DFT results

HSE03 predicts that cubic C6 Cr23 (space group Fm-3m, cubic) has a N(E) within ~0.4 eV of EF of 0.562 states/eV per atom.
PBEsol gives Te substituting for Se in Bi3SeS3 (space group P21/m) (1 in 4) a N(E) within ~0.4 eV of EF of 0.257 states/eV per atom.
HSE06 gives Al at the Co position (Al_{Co}) in cubic Co3 V1 (space group Pm-3m, cubic) (1 in 24) a N(E) within ~0.4 eV of EF of 0.335 states/eV per atom.
HSE06+D3(BJ) gives In at the Mo position (In_{Mo}) (next to 2 Mo, 5 Se and 1 Te) in monoclinic ordered MoSe1.5Te0.5 (space group Pm, monoclinic) (1 in 8) a N(E) within ~0.4 eV of EF of 0.165 states/eV per atom.
TM predicts that Hf at the Sc position (Hf_{Sc}) in Heusler ScNi2Ga (1 in 8) has a N(E) within ~0.4 eV of EF of 0.655 states/eV per atom.
PBEsol gives a neutral Pd vacancy (site 1 of 2) in La8PtPd5 (space group I-4) (28-atom cell) a N(E) within ~0.4 eV of EF of 1.016 states/eV per atom.
HSE12s predicts that monoclinic Cu6 Pd1 Pt5 (space group P2/m, monoclinic) has a N(E) within ~0.4 eV of EF of 0.405 states/eV per atom.
r2SCAN+SOC predicts that Ta at the Nb position (Ta_{Nb}) in tetragonal Nb1 Ti2 Zn1 (space group P4/mmm, tetragonal) (1 in 8) has a N(E) within ~0.4 eV of EF of 0.950 states/eV per atom.
r2SCAN predicts that Co at the Fe position (Co_{Fe}) (site 1 of 4) in monoclinic Cr1 Fe8 Nb3 (space group Cm, monoclinic) (1 in 24) (remark: doubtful) has a N(E) within ~0.4 eV of EF of 0.918 states/eV per atom, a spin polarization near the Fermi level of 9.06 %, a total spin magnetic moment of the cell of 16.11 μ_B and a maximum atom-resolved spin moment of 3.145 μ_B.
PBEsol gives a sheet of Nb2Pt2SeS3Te4 a N(E) within ~0.4 eV of EF of 0.489 states/eV per atom and a mixing enthalpy ΔH_mix with respect to NbPtSe2Te2 and NbPtS2Te2 in the same 2D structure of 1.549 meV atom⁻¹.
r2SCAN+SOC gives a neutral Bi vacancy (V_{Bi}) in tetragonal Au2 Bi1 Mg1 (space group P4/mmm, tetragonal) (32-atom cell) a N(E) within ~0.4 eV of EF of 0.335 states/eV per atom.
GFN1-xTB (tight binding) gives Te substituting for S (4-fold site) in Zr5S8 (space group R-3m) (1 in 32) (remark: doubtful: it relaxed to a cell whose proportions differ from the given one's by over 8%) a N(E) within ~0.4 eV of EF of 2.388 states/eV per atom.